DFT results

Sr2LuAsO6 [Fm-3m]; BLYP; conduction-band effective mass 0.37 m₀
Zr3Si3N8 [R-3m]; TASK; conduction-band effective mass 0.52 m₀
ZrMo2Se8 [P-3m1]; rVV10 (remark: doubtful: the gap is so narrow that the bands may be inverted); conduction-band effective mass 0.62 m₀
CsLiS [R-3m]; DFT-r2SCAN; conduction-band effective mass 0.49 m₀
InB3P2Sb2 [C2]; DFT-HSE06; conduction-band effective mass 0.25 m₀
Ni2TaPO7 [Cm]; DFT-PBEsol (remark: not the ground state; doubtful); conduction-band effective mass 2.01 m₀
Ca4PBr5 [C2/m]; DFT (LDA); conduction-band effective mass 0.46 m₀
SrH2PbO2Br2 [Cm]; DFT-PBEsol; conduction-band effective mass 0.53 m₀
Cs2NaLiTeSe [I212121]; DFT-PBEsol; conduction-band effective mass 0.24 m₀
BaSrBiVO6 [R3]; DFT-PBEsol (remark: doubtful); conduction-band effective mass 2.06 m₀
Sr2AgAuAsPO8 [Amm2]; DFT-PBEsol; conduction-band effective mass 0.41 m₀
LiAgGa2S4 [I-42m]; mBEEF; conduction-band effective mass 0.28 m₀
GaAl3P2Sb2 [Cm]; BEEF-vdW; conduction-band effective mass 0.20 m₀
Cs2Ag3H5 [C2/m]; DFT-PBEsol; conduction-band effective mass 0.88 m₀
Mg2GeO4 [I-42d]; DFT-r2SCAN; conduction-band effective mass 0.37 m₀
Ga4Se2Te3S [P1]; BLYP; conduction-band effective mass 0.17 m₀
Ba2BO3Br [P-3m1]; DFT-PBEsol; conduction-band effective mass 0.46 m₀
Cd2Hg3ZnS6 [Cm]; GAM; conduction-band effective mass 0.08 m₀
Rb3AlGa2Bi3H3 [R3]; DFT (LDA) (remark: doubtful: the gap is so narrow that the bands may be inverted); conduction-band effective mass 0.02 m₀
NaCuHgSnS4 [I-4]; r²SCAN+SOC; conduction-band effective mass 0.12 m₀
Ag2TaNb5O16 [P1]; vdW-DF2 (remark: doubtful); conduction-band effective mass 1.84 m₀
Mg3Y2O6 [R3m]; DFT-PBEsol; conduction-band effective mass 0.47 m₀
Cs2SeF2Cl4 [I4/mmm]; r²SCAN+SOC; conduction-band effective mass 0.93 m₀
NaCdI3 [C2/m]; rVV10; conduction-band effective mass 0.26 m₀